Compound & Symmetry & Case & Functional & Result \\
\hline
Cd4BH4I7 & P3m1 & Na_Cd defect & the study of a defect (r²SCAN+rVV10, against HSE06's band edges, with one trapped carrier's self-interaction removed) & defect's formation energy in mid-gap, under the growth that favours it 1.31 eV \\
AlInAs2 & Pna2_1 & H_i defect & the study of a defect (r²SCAN, against HSE06's band edges) & defect's formation energy in mid-gap, under the growth that favours it 1.88 eV \\
CdBe3Te4 & I-42m & interstitial H & the study of a defect (r²SCAN+rVV10, against HSE06's band edges) & defect's formation energy in mid-gap, under the growth that favours it 1.46 eV \\
AlGaSc2Te6 & Pmn2_1 & H_i defect & the study of a defect (r²SCAN, against HSE06's band edges) & defect's formation energy in mid-gap, under the growth that favours it 1.62 eV \\
beryllium orthosilicate & I-42d & Na_i defect & the study of a defect (r²SCAN, against HSE06's band edges, with one trapped carrier's self-interaction removed) & defect's formation energy in mid-gap, under the growth that favours it 4.64 eV; mid-gap cost of interstitial Na from its element 3.54 eV \\
ZnMg2O3 & C2/m & Vac_Zn defect & the study of a defect (r²SCAN+rVV10, against HSE06's band edges, with one trapped carrier's self-interaction removed) & defect's formation energy in mid-gap, under the growth that favours it 0.83 eV \\
MgNa2SbBr & P4/nmm & Vac_Na defect & the study of a defect (r²SCAN, against HSE06's band edges) & defect's formation energy in mid-gap, under the growth that favours it 0.13 eV \\
VK2RbO4 & Pnma & H_i defect & the study of a defect (r²SCAN, against HSE06's band edges) & defect's formation energy in mid-gap, under the growth that favours it 0.85 eV \\